compound & space group & case & functional & remark & result \\
\hline
F$_{6}$GaIn & No. 163 & neutral O in an interstitial position, 48-atom cell, from the pure elements & r2SCAN+D3(BJ) & doubtful: the cell isn't fully relaxed & E$_{f}$ 2.9 eV \\
HfPdSi & No. 62 & - & r2SCAN+D3(BJ)-ATM+SOC & - & computed gap between the highest occupied and lowest unoccupied levels 0.000 eV \\
CuHf$_{4}$Pd & No. 123 & neutral Pd-on-Cu antisite, 54-atom cell, from the pure elements & r2SCAN+SOC & doubtful: it includes the strain energy of another functional's geometry & E$_{f}$ -1.1 eV \\
CuNi$_{3}$Y$_{2}$ (10-10) & No. 194 & 13.2 Å film & HSE06 & - & computed bandgap 0.0 eV \\
Ga$_{5}$InSb$_{6}$ & No. 156 & neutral Ga monovacancy (site 3 of 5), 48-atom cell, from the pure elements & r2SCAN & doubtful & E$_{f}$ 2.3 eV \\
CrHf$_{2}$Mo$_{3}$ & No. 166 & neutral Cr-on-Mo antisite, 24-atom cell, from the pure elements & MACE-MPA-0 (machine-learned potential) & - & E$_{f}$ 0.1 eV \\
Ca3Ag2Zn & P4/mmm & Sc substituting for Ca (next to 4 Ag and 4 Zn), 1 in 12 & HSE06 & - & DOS within ~0.4 eV of E$_{F}$ 0.564 states/eV per atom \\
Ga7AlN5P3 & P3m1 & As substituting for N (site 5 of 5), 1 in 15 & r2SCAN & - & DOS within ~0.4 eV of E$_{F}$ 0.037 states/eV per atom \\
B$_{5}$Br$_{2}$Cu$_{10}$In$_{5}$Se$_{18}$ & No. 1 & far pair & PBEsol & - & computed largest gap near E$_{F}$ 0.526 eV; computed gap between the highest occupied and lowest unoccupied levels 0.526 eV \\
CaPt2AlGe & P4/nmm & - & HSE06 & doubtful: it includes the strain energy of another functional's geometry & E$_{f}$ -1.0 eV per atom \\
As$_{2}$GaIn$_{5}$P$_{4}$ & No. 115 & In-site Ge (next to 2 As and 2 P), 1 in 10 & HSE06 & doubtful: it includes the strain energy of another functional's geometry & ΔE$_{sub}$ 1.5 eV \\
MgNi$_{3}$ (0001) & No. 194 & 8.2 Å film & r2SCAN & - & E$_{vac}$ − E$_{F}$ 4.3 eV \\
HfRu$_{4}$Zr$_{5}$ (110) & No. 123 & 9.1 Å film & optB88-vdW & - & DOS within ~0.2 eV of E$_{F}$ 0.801 states/eV per atom \\
As$_{2}$HfSb$_{2}$Zr$_{3}$ & No. 156 & neutral Zr monovacancy (site 3 of 3), 32-atom cell & r2SCAN & - & average outward breathing displacement of the defect's nearest neighbours -0.070 Å; largest host-atom relaxation distance 0.083 Å \\
Bi$_{2}$SSe$_{2}$ & - & neutral Se monovacancy (6-fold site) in a sheet, 35-atom cell & r2SCAN & doubtful & ionization energy 5.8 eV \\
WRh3Al2 & P4/mmm & - & PET-OMat-S (machine-learned potential) & - & lowest zone-center optical phonon frequency (negative if imaginary) 104.6 cm-1 \\